formula	space group	system	functional	remark	result
free pair of neutral scandium and lead atoms	-	energy: CM frame, scattering: classical, potential: repulsive part, state: lowest found	scalar-relativistic PBE0	not checked against measurements	momentum-transfer cross section (at 100 eV) 5.00 Å²; momentum-transfer cross section (at 300 eV) 3.03 Å²; momentum-transfer cross section (at 1000 eV) 1.63 Å²; momentum-transfer cross section (at 3000 eV) 0.855 Å²
B₁₃C₂	R-3m, No. 166	-	RPBE//rev-vdW-DF2	not checked against measurements	harmonic free energy of formation at 200 °C -0.084 eV/atom; harmonic free energy of formation at 300 °C -0.085 eV/atom; harmonic free energy of formation at 400 °C -0.086 eV/atom